First-principles data

Crystal	Case	Theory	Average length of the bonds formed by Zr within a ferroelectric domain [Å]	Average bond length of Zr at the domain wall [Å]	⟨d(Zr)⟩, saddle point of wall motion [Å]
(110) 180° DW in polar Pca21-phase ZrO2	with the tetragonal pattern reversed and the polar layers shifted by half a cell	r2SCAN+rVV10	2.160	2.186	2.206